Simulation summary

DFT (PBEsol) predicts that Bi substituting for S (site 1 of 3) in Y3CuSnS7 (space group P63) (1 in 14) (remark: doubtful: the moment doesn't fit the electron count, so bands are partly filled on this k-mesh) has a total spin moment ms of the cell of 0.787 Bohr magnetons and a maximum site-projected spin moment of 0.197 Bohr magnetons.

HSE06+D3 predicts that Ca2Cl2S (space group R-3m, no. 166) has a V/N of 26.2 Å^3/atom.

DFT (PBEsol) predicts that a substitutional Al impurity at the Ga site (Al(Ga)) (4-fold site) in Ga2Rh2Y (space group Cmme, no. 67) (sublattice concentration 1/12) has a near-Fermi-level density of states (DOS, window half-width ≈ 0.4 eV) of 0.508 states/eV per atom.

HISS predicts that the (10-10) surface of NSc3Zn (space group R-3c, no. 167) (5.3-Å-thick slab) has a calculated Eg of 0.00 eV.